Computed values

Task: estimate the GGA-PBEsol result for the (001) surface of BiSO3F (P21/m) (12.9 Å film).
Answer: surface formation energy 0.34 J m-2

Q: What does r²SCAN give for RuCo2Ni3Al6 (Pmm2)?
A: The N(E) within ~0.4 eV of E_F is 0.339 states/eV per atom, the spin polarization ratio near the Fermi energy is 15.04 % and the largest local spin magnetic moment μ_spin is 0.952 Bohr magnetons.

Task: estimate the SOGGA result for Sr2MgRh4As3 (C222).
Answer: N(E) within ~0.4 eV of E_F 0.561 states/eV per atom

Q: What does HSE03+SOC give for the (010) surface plane of CsRbIn2O2 (Cm) (3.6 Å thick) (remark: doubtful: it includes the strain energy of another functional's geometry)?
A: The surface formation energy is 0.15 J m-2.

Q: What does HSE give for the (010) surface plane of M-fergusonite LuNbO4 (16.2 Å thick)?
A: The conduction band minimum below the vacuum level is 3.26 eV.

Task: estimate the r2SCAN+SOC result for B_C (site 1 of 3) in Nb2V2C3 (R3m) (1 in every 12 substituted).
Answer: substitution energy E_sub 0.48 eV

Q: What does BEEF-vdW give for Cu_Ni in V7Ni (Im-3m) (1 in every 4 substituted)?
A: The substitution energy E_sub is 0.83 eV.

Task: estimate the OFR2 result for In3AsSb2 (Cmc2_1).
Answer: N(E) within ~0.4 eV of E_F 0.352 states/eV per atom